[r²SCAN+rVV10] NdGa2(10-11) [P6/mmm] grown on Cs2PtC2(10-10) [P-3m1] (remark: this method failed a lab check: work of separation): work of separation = 0.366 J m⁻²
[r²SCAN+rVV10] ErMg(100) [Pm-3m] grown on GeS(100) [Pnma], coincidence cell 2: minimum atom–atom distance between film and substrate = 2.53 Å, interface dipole potential = -0.804 eV
[r²SCAN+rVV10 with HSE06 band edges] Fm-3m Rh(100) on P-1 HfZrO4(001) [baddeleyite (001)] (remark: this method failed a lab check: a barrier's change between two metals on one substrate): Schottky barrier Φn = 1.81 eV, Schottky barrier Φp = 3.56 eV
[r²SCAN+rVV10] Si(110) [Fd-3m] grown on Ba4Sb2O(001) [I4/mmm], coincidence cell 2: work of separation = 0.878 J m⁻², minimum atom–atom distance between film and substrate = 2.78 Å, interface dipole potential = 2.46 eV
[r²SCAN+rVV10] CoGa(110) [Pm-3m] grown on GeTe(100) [Fm-3m] (remark: this method failed a lab check: work of separation): work of separation = 1.46 J m⁻²
[r²SCAN+rVV10] Ni(111) [Fm-3m] grown on Nb3Pt(111) [Pm-3n]: work of separation = 4.14 J m⁻², minimum atom–atom distance between film and substrate = 2.35 Å, CPD = 1.11 eV
[r²SCAN+rVV10 with HSE06 band edges] Rb2Se(111) [Fm-3m]/Ca3BN3(110) [P4/mmm] heterojunction: barrier height for holes going from Rb2Se to Ca3BN3 = -1.99 eV, barrier height for electrons going from Ca3BN3 to Rb2Se = -0.649 eV
[r²SCAN+rVV10] Rb2TeCl6(110) [Fm-3m] grown on MgTe2(110) [Pa-3], coincidence cell 2: work of separation = 0.226 J m⁻², minimum atom–atom distance between film and substrate = 2.67 Å, interface dipole potential = -1.30 eV
[r²SCAN+rVV10 with HSE06 band edges] Pm-3m PrHg(100) on Pm-3m CsPbBr3(100) (remark: this method failed a lab check: a barrier's change between two metals on one substrate; 4f levels left out): Schottky barrier Φp = 0.980 eV
[r²SCAN+rVV10] P42/mnm MoO2(100) on P63/mmc Hf(0001), fit 3: work of separation = 4.07 J m⁻², minimum atom–atom distance between film and substrate = 2.06 Å, CPD = 1.56 eV
[r²SCAN+rVV10 with HSE06 band edges] Fm-3m Au(111) on F-43m ZnS(110), fit 2 (remark: this method failed a lab check: a barrier's change between two metals on one substrate): Schottky barrier Φn = 1.75 eV, Schottky barrier Φp = 1.65 eV; vs expt.: Au on ZnS: Schottky barrier for electrons 2 eV (300 K, n-type)
[r²SCAN+rVV10] Pm-3m PrCd(110) on Cmcm Ca3VN3(001): minimum atom–atom distance between film and substrate = 2.50 Å, interface dipole potential = 0.687 eV
[r²SCAN+rVV10] NdScO3(001) [Pnma] grown on SnO2(100) [P42/mnm]: work of separation = 2.64 J m⁻², minimum atom–atom distance between film and substrate = 2.00 Å, interface dipole potential = -2.87 eV
[r²SCAN+rVV10] Pna21 ZnSiN2(010) on Pca21 ZrO2(100): work of separation = 3.31 J m⁻², minimum atom–atom distance between film and substrate = 1.65 Å, interface dipole potential = 0.0902 eV
[r²SCAN+rVV10 with HSE06 band edges] TiS2(0001) [P-3m1]/InSe(0001) [P-6m2] heterojunction: barrier height for holes going from TiS2 to InSe = -0.275 eV, barrier height for electrons going from InSe to TiS2 = -0.762 eV
[r²SCAN+rVV10] monolayer WSSe (S side down)/Tl(0001): rigid work of separation = 0.451 J m⁻², height of the monolayer above the substrate surface = 3.14 Å, work function Φ of the contact = 3.54 eV, vacuum level shift on adding the 2D layer = 0.0307 eV